Calculated properties

At the r2SCAN+rVV10 level, Sn(100)/HfO2(001) (baddeleyite structure) shows a separation between the metal and substrate slabs of 2.15 Å. According to r2SCAN+rVV10, Sb(0001)/SiO2(110) (rutile structure) has a separation between the metal and substrate slabs of 2.71 Å. At the r2SCAN+rVV10 level, Pt(111)/MgO(110) (rock salt structure) shows a separation between the metal and substrate slabs of 2.21 Å. At the r2SCAN+rVV10 level, CuAu(101) on HfO2(001) (baddeleyite structure) shows a separation between the metal and substrate slabs of 1.88 Å. At the r2SCAN+rVV10 level, Pt(111)/MoN(10−11) (δ-MoN structure) shows a separation between the metal and substrate slabs of 1.91 Å. According to r2SCAN+rVV10, Os(0001)/In2O3(01−12) (corundum structure) has a separation between the metal and substrate slabs of 1.93 Å. At the r2SCAN+rVV10 level, Ni(111) on Ti-ended Ti3AlC2(0001) (312 MAX structure) shows a separation between the metal and substrate slabs of 2.18 Å. According to r2SCAN+rVV10, Mo(110)/MgAl2O4(001) (spinel structure) has a separation between the metal and substrate slabs of 2.32 Å. According to r2SCAN+rVV10, Al3Sc(111)/Ta-terminated Ta2N(10−11) (ε-Fe2N structure) has a separation between the metal and substrate slabs of 1.50 Å. At the r2SCAN+rVV10 level, Ir(111) on Pb-ended PbTiO3(100) (tetragonal perovskite structure) shows a separation between the metal and substrate slabs of 2.32 Å. According to r2SCAN+rVV10, Zr(0001)/MgO(001) (rock salt structure) has a separation between the metal and substrate slabs of 2.38 Å. According to r2SCAN+rVV10, Sn(100)/PbF2(111) (fluorite structure) has a separation between the metal and substrate slabs of 2.46 Å. According to r2SCAN+rVV10, Rh(001)/SnO2(110) (rutile structure) has a separation between the metal and substrate slabs of 1.62 Å. At the r2SCAN+rVV10 level, Ni(001)/YVO4(100) (zircon structure) shows a separation between the metal and substrate slabs of 1.59 Å. At the r2SCAN+rVV10 level, Al3Sc(111)/LiYF4(112) (scheelite structure) shows a separation between the metal and substrate slabs of 1.96 Å. At the r2SCAN+rVV10 level, Na(110)/LiYF4(112) (scheelite structure) shows a separation between the metal and substrate slabs of 1.83 Å.